Computed values

Crystal & Symmetry & Case & Method & Remark & Result \\
\hline
monoclinic zirconium(IV) oxide & P2$_{1}$/c & palladium atom occupying a zirconium lattice site (Pd$_\text{Zr}$), overall spin moment 1 μB when the defect charge is -3, 0 μB when it is -4 & r2SCAN meta-GGA & it has rearranged away from the named sites; a lower electronic state was found; such energies were too low in their lab check & vertical optical ionization energy, electron to the conduction band, initial charge state -4 2.20 eV \\
m-hafnium(IV) oxide & - & vacancy-titanium pair (V$_\text{O}$–Ti$_\text{Hf}$), O site with 4 Hf ligands, mean bond length 2.20 Å, net spin moment 1 μB when the charge is -1 and 2 μB when it is -2 & r2SCAN meta-GGA & such energies were too low in their lab check & vertical optical ionization energy, electron to the conduction band, initial charge state -2 0.96 eV \\